Computed values

With PBE, we obtain for 3C-CSi (under biaxial strain of +1.5% in the (001) plane, other dimensions fixed) an electron effective mass m* of 0.30 m_e. Measurements on unstrained CSi (zincblende, F-43m) find an electron mass of 0.31 m_e. With PBEsol, we obtain for HfP2S6 (Fdd2) (-1% (001) biaxial strain) (remark: doubtful) an electron effective mass m* of 1.76 m_e. Calculations on O5SnW (Pmc2_1) with PBE+U yield an electron effective mass m* of 1.55 m_e. Calculations on Al2InP3 (P3m1) (-3.6% (0001) biaxial strain) with PBE yield an electron effective mass m* of 0.33 m_e. Calculations on a 2D slab of GeSSe with GLLB-SC yield an electron effective mass m* of 0.28 m_e. With PBE, we obtain for HfO6Pb2Zr (Fm-3m) an electron effective mass m* of 0.28 m_e. Calculations on Al2GaInO6 (R3) (under 2 GPa pressure) with LAK yield an electron effective mass m* of 0.32 m_e. With PBEsol, we obtain for SrCd2P2 (P-3m1) (at 6 GPa) (remark: doubtful) an electron effective mass m* of 0.15 m_e. With PBE+D4, we obtain for ordered Mg0.75Zn0.25O (P3m1) (+3% (11-20) biaxial strain) an electron effective mass m* of 0.30 m_e. With GLLB-SC, we obtain for ordered Ge0.5Si0.5O2 (P2_1) (under 2 GPa pressure) an electron effective mass m* of 0.59 m_e. Calculations on O2SZn3 (Imm2) (under 12 GPa pressure) with PBEsol yield an electron effective mass m* of 0.14 m_e. Calculations on PbCl2 (P42/mnm) with WC yield an electron effective mass m* of 0.58 m_e.